Ni2Cu3 (#12) (+2.4% (001) biaxial strain) was studied in EAM (force field), where its E(ε) − E(0) equals 7.817 meV/atom and its mean in-plane stress σ_∥ (positive = tensile) equals 4.168 GPa. Within GGA-PBE, Li2PbHfSe4 (#25) (2 GPa) is found to have a computed smallest direct gap of 0.464 eV. Within GGA-PBE, MnFeNi6 (#123) (+0.5% (100) biaxial strain) (remark: doubtful) is found to have a (100) out-of-plane strain of -0.618 %. Ga3AlN4 (R-3m) was studied in MACE-MPA-0 (machine-learned potential), where its elastic stiffness coefficient c44 equals 102.8 GPa, its Poisson's ratio (Voigt–Reuss–Hill average) equals 0.258, its aggregate compressional wave velocity V_P equals 7.608 km/s, its transverse acoustic velocity v_T in polycrystalline form equals 4.346 km/s and its θ_D from the mean sound velocity equals 681.9 K. gray selenium (Se) was studied in LDA, where its computed band-gap energy equals 0.37 eV. In experiments on Se (P3221), the band gap is 1.8 eV (0 K). Within MACE-MPA-0 (machine-learned potential), NiCu (#221) is found to have a formation energy per atom of 0.09 eV atom⁻¹. LiMn2S4 (#227) was studied in GGA-PBE, where its formation energy per atom equals -0.75 eV atom⁻¹. ordered W0.75Mo0.25SSe (#187) was studied in SevenNet-0 (machine-learned potential) (remark: doubtful: it includes the strain energy of another functional's geometry), where its formation energy per atom equals -0.73 eV atom⁻¹. ordered Sn0.5Ge0.5S (#160) was studied in rev-vdW-DF2 (remark: without LO-TO splitting), where its top zone-centre optical mode equals 237 cm⁻¹. Within GGA-PBEsol, Ga2BP3 (#156) is found to have a m_e* of 0.38 m_e. Within r²SCAN, Cu2PdSn (#11) (+1% (001) biaxial strain) is found to have a N(E) within ~0.2 eV of E_F of 0.337 states/eV per atom, an E(ε) − E(0) of 1.408 meV/atom and a mean in-plane stress σ_∥ (positive = tensile) of 1.632 GPa. Within GGA-PBE, ZrMoN2 (#187) (-1% (10-10) biaxial strain) is found to have a computed band-gap energy of 0.00 eV. TaRuO4 (P21/c) was studied in revPBE (remark: doubtful: it includes the strain energy of another functional's geometry), where its formation energy per atom equals -1.62 eV atom⁻¹. Within LDA, TiTaSi2 (Pmmm) (remark: without LO-TO splitting) is found to have a top zone-centre optical mode of 404 cm⁻¹. AgY3S3TeSe (P-6) was studied in GGA-PBEsol (remark: doubtful), where its m_e* equals 0.98 m_e. ordered Sn0.25Si0.25Ge0.5 (#122) (uniaxial strain ∥ [001]: +2%) was studied in GGA-PBE, where its minimum optical phonon frequency ω_min at the Γ point (imaginary modes negative) equals 65.52 cm⁻¹. Pb2CGe (#115) was studied in optB88-vdW, where its V/N equals 26.7 Å³/atom. Within PBE+D3(BJ), CuO (#194) (+2% (0001) biaxial strain) (remark: doubtful) is found to have a N(E) within ~0.4 eV of E_F of 1.023 states/eV per atom. Within GGA-PBE, NaFeO2 (#12) (+1% biaxial strain parallel to (100), zero out-of-plane strain) is found to have a largest on-site spin moment of 3.822 μ_B, an E(ε) − E(0) of 1.447 meV/atom and a mean in-plane stress σ_∥ (positive = tensile) of 2.424 GPa. Experimentally, unstrained NaFeO2 (β, Pna21) has an ordered moment of 4.2 μB (for Fe, 290 K). ordered Zr0.5Ti0.5TaSi2 (#25) was studied in r²SCAN (remark: doubtful: it includes the strain energy of another functional's geometry), where its formation energy per atom equals -0.35 eV atom⁻¹. Within revPBE, PbZnS2 (#140) is found to have a computed band-gap energy of 0.00 eV. Ba2NbPbO6 (#123) was studied in MACE-MPA-0 (machine-learned potential), where its bulk modulus K equals 110 GPa. LiAuF6 (#148) (-0.8% (0001) biaxial strain) was studied in GGA-PBEsol, where its (0001) out-of-plane strain equals 0.577 %. Ba2SrO3 (#164) was studied in rigid-ion Morse (force field), where its V/N equals 19.5 Å³/atom. Within WC, In3N2Sb (I-4m2) is found to have a N(E) within ~0.2 eV of E_F of 0.304 states/eV per atom. w-AlN was studied in HSEsol, where its computed smallest direct gap equals 5.500 eV. Experimentally, it has a band gap of 6.2 eV (2H, 300 K). CoNiSi4 (#123) was studied in GFN1-xTB (tight binding), where its V/N equals 14.2 Å³/atom. Within GFN1-xTB (tight binding), SbB3N4 (#25) is found to have a V/N of 13.4 Å³/atom. Within HSE06@PBE, S (P3121) is found to have a computed band-gap energy of 3.62 eV. Experiment gives S (Fddd) a band gap of 2.6 eV (300 K). Within GGA-PBEsol, KLaAu4O8 (I-4) (+2% biaxial strain in the (001) plane) is found to have an E(ε) − E(0) of 4.505 meV/atom and a mean in-plane stress σ_∥ (positive = tensile) of 2.707 GPa. Within AM05, B3AsSb2 (I-4m2) is found to have a computed smallest direct gap of 0.885 eV. Within GGA-PBEsol, Ga2Si2O7 (#227) (6 GPa) is found to have a m_e* of 0.29 m_e.